Simulation summary

Si5C [I-4m2], +2% uniaxial strain along [001] by r2SCAN meta-GGA -> V/N 16.6 Å^3/atom